Simulation summary

According to ωB97M-V/SMD//B3LYP-D4, the aqueous Al(OH)2(H2O)-NHAl(OH)2(H2O) + NH3 reaction (Al–N cleavage, AlN cluster model) (3 additional explicit H₂O, etchant at 1 mol L⁻¹, path starting with binding of the new group at the metal center) (remark: this method missed its lab check; the metal has fewer neighbors than in many solids, so may react far more easily than its film; the metal may hold too few waters; ωB97M-V's barriers on metals are below measured ones; forms with a further bridge, which can be much lower, were left out) has an effective activation Gibbs energy at 25 °C (maximum rise above the lowest preceding minimum, reactants included) of 66.1 kJ mol⁻¹ and a base-10 logarithm of the per-bond Eyring rate in s⁻¹ at 25 °C and an etchant concentration of 1 mol L⁻¹ of 1.2.
According to PBE0-D3(BJ)/SMD//B3LYP-D4, Si–O cleavage by HF at SiF2-O in the SiF2O(SiH2O) ring (strained-SiO2 cluster model, aqueous) (3 additional H2O treated explicitly, etchant at 1 mol dm⁻³, associative route as a second alternative to the lowest found) (remark: this method missed its lab check; rough, as a constrained structure stands in for a saddle) has an effective activation Gibbs energy at 25 °C (maximum rise above the lowest preceding minimum, reactants included) of 45.6 kJ mol⁻¹.
At the ωB97M-V/SMD//B3LYP-D4 level, the scission of the Si-N bond of Si(NH2)F2-N(SiH3)2 (a Si3N4 model cluster) by OH⁻ in aqueous solution (explicit solvation by 3 further H2O, 1 mol dm⁻³ etchant, by an associative mechanism) (remark: this method missed its lab check; ωB97M-V's Si-N barriers are far below those from measured etch rates) shows an effective activation Gibbs energy at 25 °C (maximum rise above the lowest preceding minimum, reactants included) of 62.3 kJ mol⁻¹ and a base-10 logarithm of the per-bond Eyring rate in s⁻¹ at 25 °C and an etchant concentration of 1 mol L⁻¹ of 1.9.
According to ωB97M-V/SMD//B3LYP-D4, the oxidative attack of peracetic acid on the Ge–Si bond of Ge(SiH3)2(OH)–SiH3 (a cluster mimicking SiGe) in aqueous medium (multistep oxidation in 1 M etchant with 3 extra explicit solvent waters) (remark: this method missed its lab check; the vibrations don't confirm a saddle; ωB97M-V's barriers for Ge and SiGe are far above those from measured etch rates) has an effective activation Gibbs energy at 25 °C (maximum rise above the lowest preceding minimum, reactants included) of 72.3 kJ mol⁻¹, a base-10 logarithm of the per-bond Eyring rate in s⁻¹ at 25 °C and an etchant concentration of 1 mol L⁻¹ of 0.1 and a log10 of the dilute-limit bimolecular TST rate constant per bond in M⁻¹ s⁻¹ at 25 °C of 0.1.